[PBE0-D3(BJ)//ωB97X-D3(BJ)] gas-phase EI fragmentation pathway IrH(CO)2 + e⁻ → Ir(CO)2 + H⁺ + 2e⁻ (remark: not checked against measurements; includes a large, rough spin-orbit shift): 0 K thermochemical limit for the reaction = 16.40 eV
[LAK on r2SCAN geometries] a-InGaZnO4 (cooling rate 270 K/ps), H atom (of a hydroxyl; nearest O at 0.982 and 1.71 Å; its O has Ga at 1.85 Å (which has 4 O), Ga at 1.99 Å (5 O)) at interstitial H (charge +1; as a hydroxyl; nearest metals Ga at 2.3 Å, Zn at 2.5 Å, Zn at 2.6 Å, Ga at 2.6 Å and Zn at 2.8 Å) (remark: such values missed their lab check, which had only other elements; a learned potential made the glass; includes a lasting rearrangement of the glass): ²H quadrupole coupling constant C_Q = 0.231 MHz, electric field gradient asymmetry parameter = 0.13
[r2SCAN] complex of one oxygen vacancy and 2 fluorine atoms near the a-HfO2/a-In3GaZn2O8 interface, 0.5 Å into the a-In3GaZn2O8 from interface 2 (remark: one site in one model; the defect moves or rebonds away from this site; a lower structure may be missing; not checked against measurements): BE (positive if bound) vs. 2 separate interstitial F 5.4 Å into a-In3GaZn2O8, EF set at the a-In3GaZn2O8 VBM = 0.85 eV, binding energy of 2 F atoms relative to separate interstitials 5.4 Å into amorphous In3GaZn2O8 (positive if bound), Fermi level in the middle of the amorphous In3GaZn2O8 band gap = 2.46 eV, Eb (positive = bound) vs. 2 isolated interstitial F atoms 5.4 Å into a-In3GaZn2O8, EF at the CBM of a-In3GaZn2O8 = 2.46 eV
[LDA] perovskite SrHfO3, (001) film at +1% biaxial strain, space group Pnma, pseudocubic axes a ≤ b (remark: the same calculation in PBEsol on the r2SCAN+rVV10 structure missed its lab check): high-frequency dielectric constant along a = 4.48, ion-clamped dielectric constant along b = 4.48, optical dielectric constant along the c axis = 4.43
[optB86b-vdW on r2SCAN geometries] vanadium nitride (No. 187), Co diffusing by the vacancy mechanism, substitutional on the V site, paired with a V vacancy, chemical potentials limited by the elemental phases or spontaneous vacancy formation, competing compounds neglected (remark: the same calculation in r2SCAN missed its lab check; diffusion in real samples may be far faster): V-rich activation energy for diffusion via equilibrium vacancies = 6.71 eV, N-rich activation energy for diffusion via equilibrium vacancies = 3.98 eV
[HSE06-D3(BJ)//r2SCAN+rVV10] GaN(10-10), with one NH2 on each top Ga and one H on each top N, etch step *Ga + *NH2 + HF(g) → *Ga-F + NH3(g) (HF turning NH2 into NH3), 0.99 nm² cell (remark: not checked against measurements; a barrierless path may exist; a higher saddle may lie on the way; the saddle covers only a later part of the step; the saddle covers only part of the step): backward barrier from the surface-bound products = 0.76 eV
[PBEsol on HSE06 geometries] wurtzite ZnO (P63mc), vacancy of Zn next to interstitial H, charge 0, spin 1/2, about C1 symmetry, nucleus: O with 4 Zn at 1.95 to 1.99 Å, 3.02 Å from the atom with the most spin: isotropic part of the ¹⁷O hyperfine tensor = -1.38 MHz, axial component of the ¹⁷O hyperfine tensor, (A∥ − A_iso)/2 = -6.92 MHz, ¹⁷O quadrupolar coupling constant CQ = -0.56 MHz, net spin within the atom's Voronoi cell = 0.041 electrons
[PBEsol on HSE06 geometries] SiO2 on Si0.75Ge0.25(001) strained to Si, O vacancy (charge 0; 0.3 Å into the Si0.75Ge0.25 from the interface; nearest its centre are Si at 1.4 Å, Si at 1.4 Å and O at 2.4 Å) in a stack (remark: atoms' shifts narrowly missed their lab check; one small model of the interface; the alloy is an ordered stand-in): initial-state Ge 2p BE with the defect minus that without it, for one atom 3.2 Å from the defect center = 0.06 eV, initial-state O 1s BE with the defect minus that without it, for one atom 3.3 Å from the defect center = 0.06 eV, initial-state Ge 2p BE with the defect minus that without it, for one atom 3.3 Å from the defect center = 0.03 eV, initial-state Si 2p BE with the defect minus that without it, for one atom 3.7 Å from the defect center = -0.05 eV, defect-induced Si 2p BE shift without final-state effects (mean of 2 atoms 3.9 Å from the defect center) = -0.03 eV, initial-state Si 2p BE with the defect minus that without it, for one atom 4.0 Å from the defect center = 0.10 eV